Calculated properties

PBEsol ΔSCF on r2SCAN+rVV10 geometries run on bare Rh(111), surface Rh atom (bonded to 12 Rh; 2.2 Å below the surface's top heavy atom; one of 16 alike) finished: rhodium 3d5/2 electron binding energy below the Fermi level after calibration against a single experimental peak = 307.40 eV, rhodium 3d5/2 core-electron binding energy shift (ΔCEBE) from the same level in the substrate = 0.18 eV